First-principles data

According to r2SCAN, a Ga atom (bonded to 4 O; 3.70 Å from the defect) at an O vacancy with one H 4.8 Å away (charge -1; as H on metal; the missing O was bonded to 1 In and 2 Zn; the metals nearest to the vacant site are In at 1.4 Å, Zn at 2.0 Å, Zn at 2.5 Å, Zn at 3.1 Å and Zn at 3.3 Å) in In-Ga-Zn oxide (amorphous, 1:1:2 metal atomic ratio) (remark: such values missed their lab check; a learned potential made the glass; metals trap two of the electrons, and in HSE06 such forms are almost never as stable as charge +1) has a ⁷¹Ga QCC (C_Q) of 31.6 MHz and an asymmetry ηQ of the quadrupole coupling tensor of 0.51. At the rev-vdW-DF2 level, solid Ru(C7H9O2)3 (C7H9O2 has SMILES CC(=O)C1=C([O-])CCC1) (P21/c molecular solid, 4 f.u. in each primitive cell, hypothetical packing borrowed from the analogous aluminum compound) shows an average ruthenium–oxygen bond length of 2.011 Å, a shortest non-bonded C...H distance between molecules of 2.49 Å, a shortest non-bonded O...H distance between molecules of 2.25 Å and a nearest H–H distance between neighbouring molecules of 2.13 Å.